Simulation summary

Q: What does TASK on r2SCAN+rVV10 geometries give for 2H-phase WSe2 (P63/mmc) with 1.56% As-for-Se substitution (dopant concentration 5.0×10²⁰ cm⁻³) (bulk layered structure, periodically repeated neutral impurities, r2SCAN+rVV10 lattice of the pure host, spin-orbit coupling not included) (remark: the same calculation in HSE06 missed its lab check)?
A: The calculated change in the band gap on doping (between the host-like band edges) is -0.046 eV.

Task: estimate the HSE06 hybrid DFT result for a Ga_Si center in alpha-quartz silica (charge 0, spin 1/2, about C1 symmetry, nucleus: O with 1 Si at 1.60 Å and 1 Ga at 1.77 Å, 2.79 Å from the atom with the most spin) (remark: HSE06, which gave the structure, may spread the hole too far).
Answer: principal ¹⁷O hyperfine value (smallest in size) -0.87 MHz, principal ¹⁷O hyperfine value (middle in size) -0.99 MHz, principal ¹⁷O hyperfine value (largest in size) -23.8 MHz and core-polarization part of the isotropic ¹⁷O hyperfine coupling 6.05 MHz